## Ba1 P3 [P21/c]
rMS-RPBEl results
remark: doubtful
hole conductivity effective mass (directional harmonic mean): 0.878 m0

## Sc2S3 (discandium trisulfide) [Fddd], under biaxial strain of +2.4% in the (001) plane, other dimensions fixed
r2SCAN results
hole conductivity effective mass (directional harmonic mean): 0.469 m0
E_strain: 10.62 meV atom⁻¹
half-trace of the in-plane stress tensor (compression negative): 3.147 GPa

## C5H12O4 [I-4], at 4 GPa
LDA results
hole conductivity effective mass (directional harmonic mean): 2.177 m0

## Cd1 Mg2 Te4 Zn1 [Cm]
GLLB-SC results
hole conductivity effective mass (directional harmonic mean): 0.436 m0

## Mg2 Mn1 N4 Zr1 [P2/m]
MS-PBEl results
hole conductivity effective mass (directional harmonic mean): 0.427 m0
maximum local spin moment: 2.837 μB

## Fr3KBr4 [Cmmm]
PBEsol results
remark: doubtful
hole conductivity effective mass (directional harmonic mean): 1.218 m0

## Cl4 H2 Si2 [P21/c], lattice fixed to that of Ge2H2Cl4
LDA results
remark: doubtful
hole conductivity effective mass (directional harmonic mean): 3.362 m0

## O6 Pt1 Y2 Zn1 [C2/m]
r2SCAN results
hole conductivity effective mass (directional harmonic mean): 1.597 m0

## C2 Cu2 N2 Se1 Te1 [P3m1]
PBEsol results
hole conductivity effective mass (directional harmonic mean): 0.413 m0

## Cl4 H2 Sn2 [P21/c], at 0.5 GPa
GLLB-SC results
hole conductivity effective mass (directional harmonic mean): 1.747 m0